Simulation summary

Compound; Symmetry; Method; Remark; Result
P3121 Te(10-10)/Ia-3 Y2O3(110) interface; -; r2SCAN+rVV10 with HSE06 band edges; -; "valence band offset ΔE_v (positive if lower in the substrate) 2.40 eV; conduction band offset ΔE_c (positive if lower in the substrate) -2.87 eV"
Fm-3m Cu(100) on I4/mmm Ba2HfS4(001); -; r2SCAN+rVV10; this method failed a lab check: work of separation; interfacial work of separation 1.09 J m-2
Sc3Si5/GaP(100) Schottky contact; -; r2SCAN with HSE06 band edges; "this method failed a lab check: a barrier's change between two contacts on one III–V crystal; this method failed a lab check: a barrier's change between two nitrides or other such compounds on Si or Ge"; "n-type Schottky barrier 0.946 eV; p-type Schottky barrier 1.29 eV"
ML Sb2Te3 in contact with Ag(111); -; r2SCAN+rVV10 with HSE06 band edges; this method failed a lab check: a barrier's change between two contacts, against spectra; "n-type Schottky barrier -0.287 eV; p-type Schottky barrier 1.02 eV"
Fm-3m Au(100)/P42/mnm FeGa3(001) interface, coincidence cell 2; -; r2SCAN+rVV10; this method failed a lab check: work of separation; interfacial work of separation 2.58 J m-2
C2/c Cu6Sn5(001)/C2/c SrSiO3(100) interface, coincidence cell 2; -; r2SCAN+rVV10; this method failed a lab check: work of separation; interfacial work of separation 0.863 J m-2
Fm-3m Ir(111)/P63mc CdS(10-10) interface; -; r2SCAN+rVV10; -; "minimum distance across the interface d_min 2.38 Å; interface dipole potential 0.811 eV"
R-3 MgTiO3(0001) with an I41/amd Mo2N(100) overlayer; -; r2SCAN+rVV10 with HSE06 band edges; this method failed a lab check: a barrier's change between two metals on one substrate; "n-type Schottky barrier 0.598 eV; p-type Schottky barrier 4.67 eV"
C2/c BeP2(11-1)/Fd-3m C(100) interface; -; r2SCAN+rVV10; -; minimum distance across the interface d_min 1.74 Å
P-6m2 MoP(10-11)/Fm-3m Cu(111) interface, coincidence cell 3; -; r2SCAN+rVV10; -; "interfacial work of separation 3.33 J m-2; minimum distance across the interface d_min 2.36 Å; CPD -0.666 eV"
Mo0.25W0.75S2/WS2 vdW heterojunction; -; r2SCAN+rVV10; -; "binding energy between the layers 18.0 meV Å⁻²; separation between the two sheets 3.41 Å; interface dipole energy 0.0135 eV"
Ni2Si/Ge(100) Schottky contact; -; r2SCAN with HSE06 band edges; -; "n-type Schottky barrier 0.634 eV; p-type Schottky barrier 0.0185 eV"
hcp thallium; -; DFT (r2SCAN); -; ΔH_f 0.00 eV per atom
SrTa2Sb2O9; Fmm2, orthorhombic; hybrid DFT (HSE06); -; "calculated lowest direct bandgap 3.40 eV; calculated E_g (with SOC) 3.02 eV"
P63/mmc InSe(0001)/I41/amd TbPO4(100) interface; -; r2SCAN+rVV10; -; "interfacial work of separation 0.299 J m-2; minimum distance across the interface d_min 3.04 Å; interface dipole potential -0.0132 eV"
F-43m SiC(110) on P-4m2 CdZnTe2(112) [zincblende (110)]; -; r2SCAN+rVV10; -; "interfacial work of separation 1.19 J m-2; minimum distance across the interface d_min 2.04 Å; interface dipole potential 0.445 eV"
P-62m Pt2Ge(10-11) on P21/c HfO2(11-1); -; r2SCAN+rVV10 with HSE06 band edges; this method failed a lab check: a barrier's change between two metals on one substrate; "n-type Schottky barrier 2.45 eV; p-type Schottky barrier 3.22 eV"
P63/mmc Re(0001)/Pm-3m LaB6(111) interface; -; r2SCAN+rVV10; -; "interfacial work of separation 3.14 J m-2; minimum distance across the interface d_min 2.04 Å; CPD 1.02 eV"
Fm-3m PbS(110)/F-43m BN(110) interface; -; r2SCAN+rVV10 with HSE06 band edges; -; "valence band offset ΔE_v (positive if lower in the substrate) 3.44 eV; conduction band offset ΔE_c (positive if lower in the substrate) -1.91 eV"
Pnma CaZrO3(010)/P21/c Ca3WO6(001) interface; -; r2SCAN+rVV10; -; "interfacial work of separation 2.97 J m-2; minimum distance across the interface d_min 2.01 Å; interface dipole potential 1.07 eV"
a-La0.9Si0.1O1.55/GaN; -; r2SCAN with hybrid band edges; a learned potential made the glass; VBO (barrier for holes) 0.214 eV
Fm-3m Ca(111)/P-6m2 InSe(0001) interface; -; r2SCAN+rVV10; this method failed a lab check: work of separation; interfacial work of separation 1.92 J m-2
I4/mmm Gd2BiO2(101) on P63/mmc InSe(0001); -; r2SCAN+rVV10; -; "minimum distance across the interface d_min 3.10 Å; interface dipole potential -1.74 eV"
In2AlN3; Cmc21, orthorhombic; r2SCAN+rVV10; -; net spin moment 0.00 μ_B/atom
Pm-3n V3Sb(100)/Pnma GeS(001) interface; -; r2SCAN+rVV10; this method failed a lab check: work of separation; interfacial work of separation 2.44 J m-2
Fm-3m Al(111) on P42/mnm ZnF2(101); -; r2SCAN+rVV10 with HSE06 band edges; this method failed a lab check: a barrier's change between two metals on one substrate; "n-type Schottky barrier 1.32 eV; p-type Schottky barrier 4.83 eV"
strontium bismuth niobate(111) surface; Cmc21, orthorhombic; DFT (r2SCAN); -; surface energy γ 0.88 J m-2
Fm-3m Cu(100)/P-4m2 InGaP2(001) [zincblende (100)] interface; -; r2SCAN+rVV10; -; "minimum distance across the interface d_min 2.28 Å; interface dipole potential -0.00930 eV"
P63/mmc Ti(10-11)/I4/mcm BaTe2(101) interface, coincidence cell 2; -; r2SCAN+rVV10; -; "minimum distance across the interface d_min 2.64 Å; interface dipole potential -0.486 eV"
P4/nmm LaOF(001) with a Fm-3m Al(100) overlayer, coincidence cell 3; -; r2SCAN+rVV10 with HSE06 band edges; this method failed a lab check: a barrier's change between two metals on one substrate; "n-type Schottky barrier 2.13 eV; p-type Schottky barrier 4.26 eV"
P63/mmc Al5C3N(0001)/Cmcm SnSe(010) interface; -; r2SCAN+rVV10; -; "interfacial work of separation 0.582 J m-2; minimum distance across the interface d_min 2.92 Å; interface dipole potential 0.0639 eV"
I41/amd In2S3(001) on F-43m AlAs(100); -; r2SCAN+rVV10; -; "interfacial work of separation 1.75 J m-2; minimum distance across the interface d_min 2.25 Å; interface dipole potential 0.793 eV"